Simulation summary

1. bare Mo(110) surface, Mo(CO)6 adsorbed on a full inhibitor layer of (dimethylamino)trimethylsilane (bound by SiMe3(NMe2) → SiC5H14N* + ½ H2; 2.0 per nm²), less one molecule per cell,, 1.54 nm² cell: rev-vdW-DF2//r2SCAN+rVV10 (remark: not checked against measurements; the adsorbed molecule has taken so much charge that it has all but reacted) non-dissociative adsorption energy (negative if bound) -5.24 eV
2. polar dissociation of an isolated SiHBrI<sub>2</sub> molecule to SiHI<sub>2</sub>⁺ and Br⁻ by electron impact: CCSD(T)//ωB97X-D3(BJ) (remark: not checked against measurements) thermodynamic energy threshold E<sub>thr</sub> at 0 K 7.79 eV